First-principles data

* K2CePd3S6 in Fmmm: r2SCAN+rVV10 shifted to the HSE06 gap a-axis refractive index at 589 nm 3.69, refractive index along the b axis at 589 nm 3.08, refractive index along the c axis at 589 nm 3.94
* Be1 Br6 Sn2 in C2/c, no. 15, 119Sn Mössbauer spectrum: r2SCAN+rVV10 Sn isomer shift δ (vs. CaSnO3 or SnO2) 3.72 mm/s, QS(Sn) 1.23 mm/s, principal EFG component Vzz at the Sn site -14.4 ×10²¹ V/m², asymmetry parameter of the electric field gradient at Sn 0.42
* Cr1 Eu2 H6 in Fm-3m, no. 225: DFT-r2SCAN heat of formation -0.50 eV per atom
* La2 Ni1 Pt3 Sb4 in P-4m2, no. 115: DFT-r2SCAN principal EFG component Vzz at the La site 2.19 ×10²¹ V/m², asymmetry parameter of the electric field gradient at La 0.59, size of the La NMR quadrupolar coupling CQ 10.9 MHz, highest ν_NQR(La) 2.25 MHz, principal EFG component Vzz at the Ni site -0.68 ×10²¹ V/m², asymmetry parameter of the electric field gradient at Ni 0.00
* LaRhAu2 in I4/mmm: DFT-r2SCAN La 5d partial density of states at the Fermi level per eV per La atom 0.26, La 4f partial density of states at the Fermi level per eV per La atom 0.024, Rh 4d partial density of states at the Fermi level per eV per Rh atom 0.13, Au 5d partial density of states at the Fermi level per eV per Au atom 0.019
* Cl1 K1 Se2 U1 in P21/m, no. 11: r2SCAN+rVV10 size of the Cl NMR quadrupolar coupling CQ 7.38 MHz, highest ν_NQR(Cl) 3.71 MHz
* Cr1 Ga1 Mn2 in P4/mmm, no. 123: DFT-r2SCAN mean atoms-in-molecules (AIM) basin volume for Mn 13.7 Å3, mean atoms-in-molecules (AIM) basin volume for Cr 13.6 Å3, mean atoms-in-molecules (AIM) basin volume for Ga 16.9 Å3
* Nb2 Pd1 Rh1 in P4/mmm, no. 123: DFT-r2SCAN unscreened Drude plasma energy 6.79 eV, smallest eigenvalue of the unscreened plasma frequency tensor 6.68 eV, lowest volume plasmon energy Ep 9.52 eV, localised surface plasmon Q factor (−ε1/ε2) for 633 nm light 0.45, solar absorptivity of the opaque material 32 %, T_lum (film thickness 10 nm) 17 %